r²SCAN-D4/SMD//B3LYP-D4 with 12 explicit outer waters predicts that the displacement of H2O from [FeF3(H2O)3]⁻ by F⁻ to form [FeF4(H2O)2]²⁻ in water (remark: the same calculation in ωB97M-V/SMD missed its lab check; the method's mean absolute error on like measurements is 1.9 log units; a structure keeps a stray imaginary mode) has a log10 of the association constant at 25 °C of -3.7. HSE06 hybrid DFT gives Ge on Si's site next to interstitial O in alpha-quartz SiO2 (space group P3221) (charge -1, spin 1/2, about C1 symmetry, nucleus: Si with 4 O at 1.60 to 1.62 Å, 4.25 Å from the atom with the most spin) (remark: the isotropic part lacks core polarization) an isotropic HFCC of ²⁹Si of 2.02 MHz and a ²⁹Si dipolar hyperfine coupling T (A∥ = a_iso + 2T) of -0.08 MHz.